Simulation summary

- IrPt<sub>2</sub> (space group P-3m1), (10-10) facet, 21.5 Å thick film: vdW-DF-cx workfunction 5.68 eV
- Ti<sub>4</sub>CP<sub>2</sub>N (space group P-3m1), (11-20) facet, 6.3 Å thick film: HSEsol calculated band gap 0.00 eV
- HfNb<sub>2</sub>VC<sub>4</sub> (space group I4/mmm): rev-vdW-DF2 (remark: doubtful: it includes the strain energy of another functional's geometry) formation energy -0.70 eV/atom
- Mg<sub>4</sub>RhNi (space group I422): DFT-PBEsol arithmetic mean of the Voigt and Reuss shear moduli 31.00 GPa, aggregate Young's modulus Y (VRH) 80.71 GPa, elastic constant C<sub>11</sub> 96.59 GPa, elastic constant C<sub>12</sub> 68.28 GPa, elastic constant C<sub>13</sub> 40.21 GPa, elastic constant C<sub>33</sub> 120.0 GPa
- Sr3MnN3 (space group P63/m), (0001) surface, 10.4 Å film: DFT-PBEsol D(E) averaged from about 0.2 eV below to about 0.2 eV above E<sub>F</sub> 0.428 states/eV per atom, spin polarisation in the vicinity of the Fermi level 75.89 %, largest on-site spin moment 1.043 μB
- Rb<sub>2</sub>PuCl<sub>6</sub> (space group P-3m1), Bi-for-Pu substitution, 16.7% Bi doping: DFT-HSE06 (remark: doubtful) calculated widest band gap in the vicinity of the Fermi level 2.477 eV, calculated occupied-unoccupied gap 0.407 eV
- RuAg<sub>2</sub>O<sub>2</sub>F<sub>4</sub> (space group C2/m): r2SCAN+rVV10 formation energy -1.30 eV/atom
- ordered In<sub>0.6</sub>Al<sub>0.4</sub>P<sub>0.4</sub>As<sub>0.6</sub> (space group Imm2): DFT-PBEsol CBM effective mass 0.06 mₑ